DFT results

formula	space group	case	functional	remark	result
orthorhombic SiS2	-	Cu_Si, 1 out of 12	LDA	-	net spin magnetization integrated over the cell 1.002 μB; maximum site-projected spin moment 0.184 μB
Ti2WC2	R3m	Mo substituting for W, 25% Mo	r2SCAN+SOC	-	DOS within ~0.4 eV of EF 0.295 states/eV per atom
orthorhombic CaVO3	-	Na_V, 1 out of 8	r²SCAN	-	DOS within ~0.4 eV of EF 0.287 states/eV per atom
tetragonal Ti12ZnGa3	P4/mmm, tetragonal	Ge_Ga (site 2 of 2), 1 out of 6	HSE	-	ΔE_sub -0.41 eV
tetragonal Ti3W2Zn(110) surface	P4/mmm, tetragonal	film 9.0 angstroms in thickness	WC	-	DOS within ~0.2 eV of EF 1.322 states/eV per atom
orthorhombic Sr3LaTaAl3O12	Amm2, orthorhombic	neutral V_Sr (site 1 of 2), 40-atom supercell, referenced to the pure elements	MACE-MPA-0 (machine-learned potential)	-	defect formation energy 8.66 eV
tetragonal BaFeRhAs2	I-4m2, tetragonal	-	SevenNet-0 (machine-learned potential)	-	lowest ω_opt(Γ) (< 0 if imaginary) 62.55 cm-1
tetragonal ordered Hf0.5Ti0.5VGe	I4mm, tetragonal	Nb_V, 1 out of 10	HSE	doubtful: it includes the strain energy of another functional's geometry	ΔE_sub 0.09 eV